Within HSE, diffusion of the O self-interstitial along the (-101) twin boundary in monoclinic HfO2 (charge -2) (remark: the same calculation in r2SCAN missed its lab check; no finite-size charge correction) is found to have a ΔE_m ([-10-1]) of 1.12 eV. adsorbed AlCl3 on θ-CuAl2(101) with mixed Al/Cu termination was studied in rev-vdW-DF2 (remark: this method missed its lab check on binding energies), where its harmonic ΔG_ads at 200 °C, 10 Pa equals -0.35 eV, its harmonic ΔG_ads at 300 °C, 10 Pa equals -0.11 eV and its harmonic ΔG_ads at 400 °C, 10 Pa equals 0.13 eV.